DFT results

ordered Cd₀.₅Zn₀.₅S (R3m) by MACE-MPA-0 (machine-learned potential) -> volume per atom 23.1 Å^3/atom
PdY₂Te (R3m) by OFR2 -> volume per atom 26.6 Å^3/atom
TiW₂ (Cmmm) by HSE06 -> volume per atom 15.8 Å^3/atom
ordered Ge₀.₇₅Si₀.₂₅ (R3m), -1% isotropic strain within the (0001) plane by LDA -> volume per atom 21.6 Å^3/atom